- Sc3As2Te [P63/mmc, hexagonal], neutral As-site vacancy, 48-site supercell, all Δμ = 0 relative to the elemental phases: DFT-HSE06 (remark: doubtful: it includes the strain energy of another functional's geometry) formation enthalpy 4.30 eV
- Ca3Sb2S4Te2 [C2/m, monoclinic], neutral interstitial H atom, 33-site supercell, all Δμ = 0 relative to the elemental phases: r²SCAN+D4 (remark: doubtful: it includes the strain energy of another functional's geometry) formation enthalpy 1.75 eV
- Al8Cu2IrRu [P422, tetragonal], neutral Ir-site vacancy, 48-site supercell, all Δμ = 0 relative to the elemental phases: DFT-HSE06 (remark: doubtful: it includes the strain energy of another functional's geometry) formation enthalpy 2.64 eV
- AgAu5 [P4/mmm, tetragonal], neutral interstitial N atom, 24-atom cell, Ag-rich growth conditions: DFT-PBEsol formation enthalpy 3.93 eV